gas-phase oxidative addition CoCp(CO) + N2H4 → Co(NH2)2Cp(CO) | PW6B95-D3(BJ) on a saddle from the learned potential OrbMol-v2 (remark: not checked against measurements; DFT didn't confirm this saddle) | transition-state electronic energy relative to the separated reactants (singlet path) 129.8 kJ/mol
Si-terminated IrSi(011) slab (axes b < a < c) carrying adsorbed H₂ | rev-vdW-DF2 (remark: this method missed its lab check on binding energies) | harmonic free energy of adsorption at 10 Pa (200 °C) 0.66 eV | harmonic free energy of adsorption at 10 Pa (300 °C) 0.80 eV | harmonic free energy of adsorption at 10 Pa (400 °C) 0.93 eV
CH₃CH adsorbed on the Ir(211) surface | optB88-vdW//rev-vdW-DF2 (remark: the same calculation in rev-vdW-DF2 missed its lab check) | formation energy (against CH4(g) and H2(g)) 0.55 eV
non-crystalline SiO₂ with 4.1 surface OH groups per square nanometer, reaction O-H* + PH2(tBu) → O-PH(tBu)* + H2 (PH2(tBu) = (tert-butyl)phosphine), 1.45 nm² slab cell, gas phase at 10 Pa | transition-state theory on rev-vdW-DF2//r²SCAN+rVV10 (remark: this method missed its lab check on sticking probabilities; one patch of a glass that a learned potential made; the slab has a lower form; with estimated vibrations) | log10 of the net rate per site in s⁻¹, ignoring competing reactions (150 °C) -23.7 | log10 of the net rate per site in s⁻¹, ignoring competing reactions (250 °C) -19.4 | log10 of the net rate per site in s⁻¹, ignoring competing reactions (350 °C) -16.5 | log10 of the net rate per site in s⁻¹, ignoring competing reactions (450 °C) -14.4
gas-phase dissociative ionization e⁻ + GeMe3(NHtBu) → GeMe3 + NHtBu⁺ (rearranged) + 2 e⁻ | B2GP-PLYP-D3(BJ)//ωB97X-D3(BJ) (remark: not checked against measurements) | thermochemical threshold energy at 0 K 8.48 eV
HfZrO₄ (P2₁), La_Zr center, alloy with an ordered atomic arrangement | r²SCAN with HSE06 band edges + a polaron self-interaction correction (remark: less sure for a partly filled d or f shell; the host's gap may be too narrow; this method missed its lab check) | transition level above valence band (0/-1) 0.89 eV | transition level below conduction band (0/-1) 4.82 eV
an isolated pair of neutral Br and Os atoms, lowest electronic state found, relative to the separate atoms | scalar-relativistic CCSD(T) (remark: not checked against measurements) | interaction energy (0.5 Å apart) 3138.0 eV | interaction energy (0.6 Å apart) 1639.7 eV | interaction energy (0.7 Å apart) 922.5 eV | interaction energy (0.8 Å apart) 552.3 eV | interaction energy (0.9 Å apart) 341.9 eV | interaction energy (1 Å apart) 214.6 eV
gas-phase reaction Ti(OMe)3(OiPr) → Ti(OH)(OMe)3 + propene | PBE0-D3(BJ) | magnitude of the transition state's imaginary frequency 1406 cm-1 | C-H distance in the transition state (breaking bond) 1.248 Å | O-C distance in the transition state (breaking bond) 2.182 Å | O-H distance in the transition state (forming bond) 1.461 Å
amorphous ternary oxide containing indium and zinc in a mole ratio of 1 to 3, Zn atom (bonded to 4 O at 1.91 to 1.99 Å), non-defective cell, melt-quench realization 1 | r²SCAN with semicore states (remark: such values missed their lab check; a learned potential made the glass) | quadrupole coupling C_Q of ⁶⁷Zn -11.3 MHz
bare Mo(110), reaction [C4H10O3P]* + Mo(CO)6 → [C4H10O3P]Mo(CO)5* + CO at a full inhibitor layer of butylphosphonic acid (bound by BuPO3H2 → PC4H10O3* + ½ H2; 5.9 per nm²), 1.54 nm² cell, gas at 10 Pa | transition-state theory on optB88-vdW//r²SCAN+rVV10 (remark: not checked against measurements; from a constrained structure, not a true saddle; its electronic state is in doubt; the final products' energy is unknown; with estimated vibrations) | log10 of the net rate per site in s⁻¹, ignoring competing reactions (150 °C) -69.9 | log10 of the net rate per site in s⁻¹, ignoring competing reactions (250 °C) -57.3 | log10 of the net rate per site in s⁻¹, ignoring competing reactions (350 °C) -48.6
Cu2O(100) with 5.6 bridging OH per nm² (a model of copper's native oxide), carrying the product of O-H* + Ru(PhEt)(Et-chd) → O-Ru(PhEt)(Et-chd·H)*, reaction Ru(PhEt)(Et-chd·H)* + H2 → RuH(PhEt)* + Et-chd·H2, slab cell with a surface area of 1.43 nm² | HSE06-D3(BJ)//r²SCAN+rVV10 (remark: not checked against measurements; a lower path may exist; a spin crossing wasn't calculated; an unconfirmed saddle; its electronic state is in doubt; the path was followed in a higher electronic state; the saddle may be that of another motion) | activation barrier (from the adsorbed state) 0.93 eV | transition-state energy (relative to the separated reactants) 0.80 eV
baddeleyite-type HfO₂, F_O-Vac_O, net charge +1, at one O lattice position having 4 Hf atoms 2.14 to 2.25 Å away and another having 3 Hf atoms 2.04 to 2.14 Å away | r²SCAN (remark: such values missed their lab check) | initial-state O 1s binding-energy shift from the perfect crystal (one atom 3.6 Å from the defect's centre) 0.40 eV | initial-state O 1s binding-energy shift from the perfect crystal (one atom 3.8 Å from the defect's centre) 0.37 eV | initial-state O 1s binding-energy shift from the perfect crystal (one atom 3.9 Å from the defect's centre) 0.24 eV | initial-state O 1s binding-energy shift from the perfect crystal (one atom 4.6 Å from the defect's centre) 0.42 eV | initial-state O 1s binding-energy shift from the perfect crystal (one atom 5.5 Å from the defect's centre) 0.32 eV
Mo substituting for Ni at the (110) twin boundary in MnP-type NiSi, substituting on the most compressed Ni site, one solute atom per 0.68 nm² | r²SCAN (remark: not checked against measurements) | segregation energy from a substitutional site in bulk NiSi (negative if bound) -0.09 eV
H_O in a-GaZnO (Ga:Zn = 2:1), charge -1, H coordinated by Zn at 1.73 Å and Ga at 1.76 Å, nearest-neighbour O of H at 2.48 Å | r²SCAN (remark: a learned potential made the glass; this method's wavenumbers just missed their lab check) | highest harmonic wavenumber of H 1325 cm-1 | Bader charge of H -0.48 e
melt-quenched amorphous InGaZnO₄ (quench rate 270 K/ps), O atom (bonded to 1 In and 2 Ga; 3.79 Å from the defect) at interstitial H (charge +1; as a hydroxyl; nearest metals Zn at 2.2 Å, Ga at 2.4 Å, Zn at 2.6 Å, Zn at 2.7 Å and In at 2.7 Å) | r²SCAN (remark: not checked against measurements; a learned potential made the glass; without the cell's charged background, about 0.2 eV higher per unit of positive charge; with the core hole its sign may differ) | initial-state O 1s binding-energy shift (relative to its element's mean in the defect-free film) -0.34 eV | initial-state O 1s binding-energy shift (relative to the same atom without the defect) 0.04 eV
4H-SiC, Siᵢ center, 4H polytype, charge +3, spin 1/2, about C3v symmetry, nucleus: C with 4 Si at 1.82 to 1.90 Å, 4.1 Å from the atom with the most spin, mean of 3 alike | HSE (remark: this charge is never the stable one) | isotropic ¹³C hyperfine coupling a 25.2 MHz | axial ¹³C hyperfine coupling b (A∥ = a + 2b) 2.40 MHz | net spin on the atom (in its Voronoi cell) 0.024 electrons | net s spin on the atom (in its PAW sphere) 0.004 electrons | net p spin on the atom (in its PAW sphere) 0.013 electrons
H/Si(111), reaction SiH3(g) + H* → SiH4(g) (abstraction by a radical) at a surface Si atom, lateral cell size 1.15 nm² | r²SCAN+rVV10 (remark: its k-points omit Γ, so the gap may be too wide) | highest occupied level of the slab (before the step, relative to vacuum) -5.00 eV | lowest unoccupied level of the slab (before the step, relative to vacuum) -3.74 eV | highest occupied level of the slab (after the step, with any gaseous product gone, relative to vacuum) -5.02 eV | lowest unoccupied level of the slab (after the step, with any gaseous product gone, relative to vacuum) -3.98 eV
In-Ga-Zn oxide (amorphous, 1:2:1 metal atomic ratio), O atom (neighbours Ga at 1.94 Å (which has 5 O), Ga at 1.97 Å (3 O), Zn at 1.99 Å (4 O), Zn at 2.15 Å (5 O); 2.97 Å from the defect) at an O vacancy (charge +1; the missing O was bonded to 1 In and 2 Ga; nearest metals Ga at 1.7 Å, In at 2.0 Å, Ga at 2.4 Å, Zn at 2.7 Å and Ga at 3.6 Å) | LAK on r²SCAN geometries (remark: not checked against measurements; a learned potential made the glass; this form is never the stable one in HSE06) | isotropic ¹⁷O hyperfine coupling -36.6 MHz | principal ¹⁷O hyperfine value (smallest in size) -26.8 MHz | principal ¹⁷O hyperfine value (middle in size) -27.2 MHz | principal ¹⁷O hyperfine value (largest in size) -56.0 MHz
In-Ga-Zn oxide (amorphous, 10:1:1 metal atomic ratio), O atom (of those within 4 Å) whose 1s level changes most at an O vacancy holding one H (charge +1) | r²SCAN (remark: such values missed their lab check; a learned potential made the glass) | size of the quadrupole coupling C_Q of ¹⁷O (mean over 12 sites) 2.73 MHz | size of the quadrupole coupling C_Q of ¹⁷O (lowest of 12 sites) 1.37 MHz | size of the quadrupole coupling C_Q of ¹⁷O (highest of 12 sites) 5.46 MHz | scatter (1σ) of the size of the quadrupole coupling C_Q of ¹⁷O (over 12 sites) 1.38 MHz | size of the quadrupole coupling C_Q of ¹⁷O (mean over the 3 sites where it's bonded to 3 In) 4.09 MHz | size of the quadrupole coupling C_Q of ¹⁷O (mean over the 3 sites where it's bonded to 4 In) 2.28 MHz
GaN(0001), with three Cl for every four top Ga atoms, etch step *GaCl2 + *N + HF(g) + HF(g) → *GaCl2-F + *N-H + HF(g) (HF splitting its H-F bond over GaCl2 and N, with a second HF as the proton's relay), 1.05 nm² cell | ωB97M-V//r²SCAN+rVV10 (remark: not checked against measurements; the polar slab has an unscreened field) | co-adsorption energy of both molecules before reaction (negative if bound) -0.97 eV
bromine-terminated Ge(111) surface, reaction H2(g) + Br* → H* + HBr(g) (exchange with a surface group; the two bonds swap partners) at a surface Ge atom, lateral cell area of 1.25 nm² | transition-state theory on rev-vdW-DF2//r²SCAN+rVV10 (remark: not checked against measurements; a higher saddle may lie on the way) | log10 of the rate of crossing the barrier in s⁻¹ (from the gas at 1 Torr, per free site, 300 °C) -13.5 | log10 of the rate of crossing the barrier in s⁻¹ (from the gas at 1 Torr, per free site, 400 °C) -10.9 | log10 of the rate of crossing the barrier in s⁻¹ (from the gas at 1 Torr, per free site, 500 °C) -9.0
Mg-Ta co-doped wurtzite AlN with 16.7% Mg and 8.33% Ta on the cation sites, zero stress, single Al₃₆Mg₈Ta₄N₄₈ SQS, lowest-energy unconstrained switching path found, 48 f.u. reversed | r²SCAN+rVV10 (remark: not checked against measurements) | switching barrier 81.0 meV per formula unit
breaking of the Si–N bond by two molecules of aqueous HF in a Si(OH)₃-NH₂ cluster representing silicon nitride, 1 M pre-complexed etchant, +3 explicit H2O, associative route | ωB97M-V/SMD//B3LYP-D4 (remark: this method missed its lab check) | electronic energy of the reactant complex relative to the separated reactants -75.2 kJ/mol | electronic energy of the first transition state relative to the separated reactants (Si-F forms and H transfer) -73.8 kJ/mol | electronic energy of the intermediate relative to the separated reactants (adduct) -127.4 kJ/mol | electronic energy of the second transition state relative to the separated reactants (Si-N breaks) -91.9 kJ/mol | electronic energy of the product complex relative to the separated reactants -153.6 kJ/mol
bare (111) face of copper, reaction Ti(NMe2)4 → Ti(NMe2)3* + NMe2* (Ti(NMe2)4 = tetrakis(dimethylamido)titanium), slab cell with a surface area of 0.88 nm² | optB88-vdW//r²SCAN+rVV10 (remark: r2SCAN+rVV10 missed its lab check on barriers; crowded by its periodic images) | activation barrier (from the adsorbed state) 0.70 eV | transition-state energy (relative to the separated reactants) -0.49 eV
gas-phase dissociative ionization e⁻ + dmamp → CH2NMe2 + Me2CO⁺ + 2 e⁻, parent molecule: 1-dimethylamino-2-methyl-2-propoxyl radical | CCSD(T)//ωB97X-D3(BJ) (remark: not checked against measurements) | thermochemical threshold energy at 0 K 9.40 eV
H interstitial in amorphous In-Ga-Zn-O (In:Ga:Zn = 1:3:6), S2 (154-atom structural model) | r²SCAN (remark: a learned potential made the glass; not checked against measurements; the RPA puts such levels lower in energy) | transition level below conduction band (+1/-1, between each charge's most stable site, counting only the hydride at -1) -0.86 eV | transition level below conduction band (+1/-1, between each charge's most stable site) -0.64 eV
gaseous GaMeBr, name: bromo(methyl)gallium | ωB97X-D3(BJ) | zero-point energy 0.985 eV | lowest harmonic wavenumber 81 cm-1 | highest harmonic wavenumber 3185 cm-1
the gas-phase ion-pair formation e⁻ + ZnH2 → ZnH⁺ + H⁻ + e⁻ | CCSD(T)//ωB97X-D3(BJ) (remark: not checked against measurements) | thermochemical threshold energy at 0 K 10.47 eV
isolated neutral Rh–Te atom pair, energies in the center-of-mass system, collision at zero impact parameter, lowest state found | scalar-relativistic LDA (remark: not checked against measurements) | distance of closest approach (at 1 eV) 1.821 Å | distance of closest approach (at 3 eV) 1.764 Å | distance of closest approach (at 10 eV) 1.639 Å | distance of closest approach (at 30 eV) 1.459 Å | distance of closest approach (at 100 eV) 1.212 Å | distance of closest approach (at 300 eV) 0.966 Å
OH-terminated β-Ga₂O₃(010) with 5.8 terminal OH/nm² plus 5.8 bridging OH/nm², reaction O-GaMe2* + O3 → O-GaMe(OOOMe)* (oxidant's insertion; following O-H* + GaMe3 → O-GaMe2* + CH4; the grafted Ga is bonded to one O and one OH of the surface), lateral cell area of 1.37 nm² | RPBE//r²SCAN+rVV10 (remark: not checked against measurements; an electron probably moves on adsorption; the surface has already gained unpaired spins) | adsorption energy before reaction (negative if bound) 0.33 eV
bare TiN(100), reaction SiMe(NMe2)3 → SiMe(NMe2)2* + NMe2* (SiMe(NMe2)3 = tris(dimethylamino)(methyl)silane), 1.16 nm² cell, gas at 10 Pa | transition-state theory on r²SCAN+rVV10 (remark: this method missed its lab check on sticking probabilities) | Arrhenius activation energy of the reaction from the adsorbed state (250 °C) 0.61 eV | log10 of the prefactor of the reaction from the adsorbed state in s⁻¹ (250 °C) 11.9 | log10 of the rate constant of the reaction from the adsorbed state in s⁻¹ (250 °C) 6.0 | log10 of the reverse rate constant in s⁻¹ (250 °C) 7.4 | log10 of the forward rate per site in s⁻¹, ignoring the reverse reaction (250 °C) 0.5
bare Cu(111) versus methylated amorphous SiO₂ (a model of SiOCH), with 2.8 Si-CH₃ and 1.4 OH per nm², initial uptake of bis(ethylcyclopentadienyl)ruthenium after the inhibitor benzenethiol (100 Pa; a layer with a one-molecule gap in each cell wherever it stays), under 10 Pa of precursor | transition-state theory on r²SCAN+rVV10 (no better than guessing on published processes) (remark: this method missed its lab check on sticking probabilities; first steps on ideal surfaces, not a film's selectivity; one patch of a glass that a learned potential made; the limits are for a further step that takes 1 s or no time; the slab may have a lower form; this approach missed its lab check on selectivity; uptake on Cu(111) may be too high; uptake on SiOCH may be too high) | lower limit of log10 of the uptake rate on Cu(111) over that on SiOCH (150 °C) -9.4 | upper limit of log10 of the uptake rate on Cu(111) over that on SiOCH (150 °C) -5.5